amorphous SiO2 containing one OH for every six silicon atoms (simulated as Si36O75H6), reaction Si-O + HBr → Si-Br + H-O of one molecule with one Si-O bond, at a single Si–O bond (length 1.61 Å) picked for a low-lying product, the Si attacked having 4 O bonded and the O leaving having 2 Si, angled 141° to the bond, TS | r2SCAN+rVV10 (remark: the glass is a bond-switching model) | distance between the attacked Si and the leaving O 1.80 Å | separation between the Si under attack and the incoming molecule's Br 2.72 Å | separation between the incoming molecule's Br and the transferred H 1.98 Å | d(O_leaving–H_transferred) 1.05 Å